Simulation summary

We ran r2SCAN on O on N's site near the interface of Si3N4 on the polar faces of GaN (1.4 Å into the GaN from interface 1, the Ga face, (0001), of GaN against Si3N4) (remark: one site in one model; shallow levels aren't counted) and found that its thermodynamically stable charge state for all Fermi levels in the GaN gap is 1 e.